First-principles data

formula	symmetry	theory	net magnetic moment μ [μB/atom]
AlOsO$_{4}$	I4$_{1}$md, No. 109	r2SCAN	0.00
Zr2Mn3Ga	P63/mmc	r2SCAN	0.00
SrV$_{2}$O$_{5}$	C2/c, No. 15	r²SCAN+U	0.00
BiSb2Se5	P2/c	r²SCAN+rVV10	0.00
MoSn$_{3}$As$_{6}$	Cmmm, No. 65	r²SCAN+rVV10	0.00
MgInAlO$_{4}$	P4$_{1}$22, No. 91	r2SCAN	0.00
IF$_{3}$	Pnma, No. 62	r²SCAN+rVV10	0.00
eta-Nb3Fe3N	Fd-3m	r2SCAN	1.00